r2SCAN gives a (10-10)-oriented film of YRhZn (thickness: approx. 12 Å, indexing: ordered cell, substitution: Pd for outermost Rh) a work function of 3.11 eV.
PBEsol gives the (11-20) facet of Zr3TaC2N2 [R-3m] (4.8 Å thin film) a work function of 3.38 eV.
HSE06 gives the (100) facet of SrRuSi3 [I4mm] (8.4 Å thin film) a work function of 3.55 eV.
r2SCAN gives the (110) facet of Zr2Ni2In [Cmmm] (7.5 Å thin film) a work function of 3.63 eV.
TASK predicts that the (110) facet of RuCo2Al [Fm-3m] (4.1 Å thin film) (remark: doubtful) has a work function of 4.43 eV.
EV93 predicts that the (101) facet of TaV5W4 [P4/mmm] (9.0 Å thin film) has a work function of 3.45 eV.
MS-PBEl gives the (101) facet of WNi3Zn2 [P4/mmm] (12.9 Å thin film) a work function of 4.35 eV.
PBEsol gives the (001) facet of Rh2In9 [P2_1/c] (9.7 Å thin film) a work function of 4.15 eV.